Simulation summary

formula	space group	system	functional	remark	result
Hg₇MgSSe₇	P3m1	-	r2SCAN	-	energy of formation -0.39 eV per atom
Si₂Ta₃W	Fmm2	-	HSE06	-	energy of formation -0.52 eV per atom
NbPSe	Immm	-	HSE06	-	density of states within about 0.2 eV of the Fermi level 0.265 states/eV per atom
AlCaCuZn	R3m	-	vdW-DF3-opt2	-	energy of formation -0.27 eV per atom
In₂Mg₆Ru	P6̄2m	-	MACE-MPA-0 (machine-learned potential)	without LO-TO splitting	top optical phonon 229 cm⁻¹
Mo2PtCo	Pmm2	-	EAM (force field)	-	bulk modulus 147 GPa
InO₄W	C2/m	-	HSE06	-	energy of formation -1.85 eV per atom
ordered Si₀.₅Ge₀.₅	P4₃22	uniaxial ε_[001] = +2.4%, ε_⊥ = 0	HSE06	-	computed smallest direct gap 1.030 eV
BaGa₄Si₃	P4/mmm	-	r2SCAN	-	volume 20.4 Å³ per atom
LaPt₂Si₂Zn	P3̄m1	-	WC	-	density of states within about 0.2 eV of the Fermi level 0.462 states/eV per atom
AgIrTi₄	P4/mmm	-	MS0	-	energy of formation -0.44 eV per atom
Mg₃S₄Sn	P4/mmm	[100]–[001] shear strain: +3.6%	r2SCAN+SOC	-	density of states within about 0.2 eV of the Fermi level 0.018 states/eV per atom; energy relative to the unstrained cell 3.034 meV/atom; shear stress 1.374 GPa